Calculated properties

rhombohedral ScY₁₂C₇ (space group R3̄)
functional: r²SCAN
heat of formation: -0.37 eV/atom

orthorhombic Cu₃Pd₃Mg₂ (space group Pmmm)
functional: r²SCAN
Drude plasma energy ħΩ_p: 5.47 eV
Fermi-surface rms average of v_F: 8.81 ×10⁵ m/s
electrical resistivity times electron MFP: 15.4 ×10⁻¹⁶ Ω m²
smallest intraband plasma frequency: 5.22 eV
max. plasma freq.: 5.76 eV
best-axis ρλ: 14.2 ×10⁻¹⁶ Ω m²